Calculated properties

1. Cu substituting for one Ni atom at a depth of 5.0 Å in Ni/Si-terminated NiSi(010), lattice parameters b < a < c: RPBE on rescaled rev-vdW-DF2 geometries (remark: the same calculation in rev-vdW-DF2 missed its lab check on pure metals) E_f(Cu_Ni) vs. solid Cu and FM bulk Ni 1.26 eV
2. single Zn-for-Mo substitution in the uppermost atomic plane of Mo(110): BEEF-vdW on rescaled rev-vdW-DF2 geometries (remark: the same calculation in rev-vdW-DF2 missed its lab check on pure metals) Zn_Mo defect formation energy with chemical potentials from solid Zn and solid Mo -0.57 eV, energy change on moving the impurity to this site from an equivalent site 4.4 Å below the surface -1.10 eV
3. Pt in place of one Al atom 4.3 Å below the Al/Rh-terminated RhAl(110) surface: BEEF-vdW on rescaled rev-vdW-DF2 geometries (remark: the same calculation in rev-vdW-DF2 missed its lab check on pure metals) Pt_Al defect formation energy with chemical potentials from solid Pt and solid Al 2.62 eV
4. Mo in place of one Ti atom 4.7 Å below the Si-terminated C54-TiSi2(111) surface, axes a < b < c: rev-vdW-DF2 (remark: this method missed its lab check on pure metals; the clean surface is partly reconstructed) Mo_Ti defect formation energy with chemical potentials from solid Mo and solid Ti 0.39 eV